Computed values

When a single Cu adatom at a B-type step on Cu(111) with 50% Zn in the edge row, at every other site is calculated with transition-state theory on PBEsol with r2SCAN+rVV10's prefactor (remark: the same calculation in r2SCAN+rVV10 missed its lab check on barriers; the added element's arrangement is assumed; the prefactor is assumed, and may be tenfold off; only a scale, as the barrier is under 3 kT), the exchange rate per path for step descent at 400 °C is 1.9e+11 s⁻¹.

When one Mo adatom at the triangular-microfaceted B step of the Rh(111) surface is calculated with transition-state theory on RPBE with PBEsol's prefactor (remark: the same calculation in r2SCAN+rVV10 missed its lab check on barriers; the adatom is metastable, as it's lower once it enters or rearranges the surface; the prefactor is assumed, and may be tenfold off; only a scale, as the barrier is under 3 kT), the exchange rate per path for step descent at 25 °C is 2.4e+11 s⁻¹, the exchange rate per path for step descent at 100 °C is 4.1e+11 s⁻¹, the exchange rate per path for step descent at 250 °C is 7.5e+11 s⁻¹ and the exchange rate per path for step descent at 400 °C is 1.1e+12 s⁻¹.